First-principles data

compound & space group & system & theory & remark & result \\
\hline
diamond (C) & - & Ag in an interstitial position, with the pure elements as reservoirs & HSE & a lower state may be missing; not checked against measurements & formation energy in the +1 charge state with the Fermi level at the valence band maximum 22.87 eV \\
ordered Hf₀.₅Zr₀.₅O₂ & No. 65 & Re at the Zr position, in the growth that favours it most, with chemical potentials relative to the elements of 0 eV for Re and -6.31 eV for Zr & r2SCAN with HSE06 band edges & the host itself is unstable; the chemical potentials are unsure; not checked against measurements & formation energy in the -3 charge state with the Fermi level at the valence band maximum 14.59 eV; formation energy with the Fermi level at midgap 0.68 eV \\
InAl3As4 & P-43m & B on As's site, an ordered alloy, with the pure elements as reservoirs & HSE & not converged with the cell's size; not checked against measurements & formation energy in the -1 charge state with the Fermi level at the valence band maximum 4.47 eV \\
ordered Ga₀.₇₅Al₀.₂₅P & No. 215 & Zn at the Al position, an ordered alloy, in the growth that favours it most, with chemical potentials relative to the elements of -0.2 eV for Zn and -1.1 eV for Al & r2SCAN with HSE06 band edges & not checked against measurements & formation energy in the -1 charge state with the Fermi level at the valence band maximum 1.08 eV; formation energy with the Fermi level at midgap -0.06 eV \\
cubic CdTe & - & H at the Te position, in the growth that favours it most, with chemical potentials relative to the elements of -0.71 eV for H and -1.03 eV for Te & r2SCAN+rVV10 with HSE06 band edges & an unsure finite-size correction; not checked against measurements & formation energy in the -3 charge state with the Fermi level at the valence band maximum 7.86 eV \\
Te-I & - & N in an interstitial position, in the growth that favours it most, with chemical potentials relative to the elements of -1.03 eV for N & r2SCAN+rVV10 with HSE06 band edges & an unsure finite-size correction; a lower state may be missing; the defect may not keep this charge in a larger cell; not checked against measurements & formation energy in the -3 charge state with the Fermi level at the valence band maximum 5.88 eV \\
ordered Mg₀.₇₅Cd₀.₂₅Te & No. 215 & Cr in an interstitial position, an ordered alloy, in the growth that favours it most, with chemical potentials relative to the elements of 0 eV for Cr & r2SCAN+rVV10 with HSE06 band edges & a lower state may be missing; an unsure finite-size correction; not checked against measurements & formation energy in the +3 charge state with the Fermi level at the valence band maximum -0.26 eV \\
ordered inverse spinel SnZn₂O₄ & No. 91 & Pd in an interstitial position, in the growth that favours it most, with chemical potentials relative to the elements of 0 eV for Pd & r2SCAN with HSE06 band edges & a lower state may be missing; an unsure finite-size correction; not checked against measurements & formation energy in the +4 charge state with the Fermi level at the valence band maximum -2.83 eV; formation energy in the +3 charge state with the Fermi level at the valence band maximum -2.03 eV \\